Computed values

At the r²SCAN with HSE06 band edges level, the fluorine self-interstitial in orthorhombic Li3AlF6 (under the most favorable growth conditions for the defect) shows a formation energy with Fermi level in mid gap of -0.13 eV. At the r²SCAN with HSE06 band edges level, a chlorine-for-oxygen substitution in 9R-BaSiO3 (Wyckoff position 18h (0.14, 0.86, 0.56), at the chemical potential limit most favourable to the defect) (remark: further charges may be stable) shows a formation energy with Fermi level in mid gap of 2.43 eV.